Calculated properties

We ran PBE0-D3(BJ) on r2SCAN+rVV10 geometries on the reaction Si-O + HF → Si-F + H-O of one molecule with one Si-O bond in CH2-bridged OSG (SiCOH) with CH2 at 25% of the bridging sites (modeled as Si32C16O48H32) (single site chosen for a low-energy transition state: bond length 1.62 Å, Si under attack with 3 O and 1 C neighbors, departing O with 2 Si neighbors and a bond angle of 127°) (remark: the glass is a bond-switching model) and found that its computed supercell bandgap at the Γ point prior to insertion of the molecule is 7.13 eV and its computed zone-centre energy gap of the cell before the neighbouring molecule reacts is 7.20 eV.